First-principles data

Within r2SCAN+U, CuFeSc2O6 (Pmmn) is found to have a magnetization M of 0.00 Bohr magnetons per atom.

hexagonal CoBe2 (#191) was studied in DFT (r2SCAN), where its magnetization M equals 0.00 Bohr magnetons per atom.

monoclinic TiTcO4 (#14) was studied in r2SCAN+U, where its magnetization M equals 0.00 Bohr magnetons per atom.

Within DFT (r2SCAN), tetragonal Mn4Ni7Zn (#123) is found to have a calculated energy gap of 0.00 eV.

rhombohedral CrRu2Rh2 (#166) (u: 4.6, double counting: fixed, bands: pbesol, kelvin: 600) was studied in PBEsol+DMFT at 600 K with U = 4.6 eV and a fixed double counting, paramagnetic, where its band gap of the paramagnetic state from DMFT equals 0.0 eV, its DFT+DMFT mass enhancement factor equals 1.75, its electronic specific heat coefficient γ per formula unit from dynamical mean-field theory equals 23.6 mJ/(mol K²), its largest persistent on-site moment along one axis in the paramagnetic DMFT solution equals 1.51 Bohr magnetons and its largest equal-time local moment ⟨m_z²⟩^(1/2) from dynamical mean-field theory (DMFT) equals 2.64 Bohr magnetons.

Within DFT (PBEsol), Ta3MoMn4 (Im-3m) is found to have an ω_ln of 21.8 meV and an electron–phonon coupling constant times mean square phonon energy of 201 meV².

Within r2SCAN+rVV10, triclinic BaCr2Te4 (#2) (remark: the magnetic order is undecided) is found to have a magnetization M of 0.86 Bohr magnetons per atom.

Within r2SCAN+U, V4SiO6 (Pnma) is found to have a formation enthalpy of -2.30 eV atom⁻¹.

Within DFT (PBEsol), monoclinic SrCeBiAuO6 (#6) is found to have a modulus of rigidity of 37 GPa and an elastic modulus (E) of 99 GPa.

Within hybrid DFT (HSE06), tetragonal NaBC2O6 (#122) is found to have a calculated energy gap of 6.83 eV.

Within r2SCAN+U, monoclinic Mg4VO5 (#12) is found to have a volume per atom of 9.5 Å^3/atom.

Within DFT (r2SCAN), tetragonal Fe4ZnAl5 (#83) is found to have a calculated energy gap of 0.00 eV.